Computed values

formula, space group, method, V/N [Å^3/atom]
Tc3Ca2O8, "C2/m, #12", r²SCAN, 12.6
Pt3ZrLa2Ge4, "P-4m2, #115", r²SCAN, 20.4
ScGaS3, Pnma, r²SCAN, 23.1
Ni2Y3Ge4, "C2/m, #12", r²SCAN, 18.8
NaPtNpO6, P-31c, r²SCAN, 13.7
Y7AuSe5, Cmcm, r²SCAN+rVV10, 24.8
Hf2Mn5B4, Fmmm, r²SCAN, 11.3
NdNaTe2, "R-3m, #166", r²SCAN+rVV10, 32.9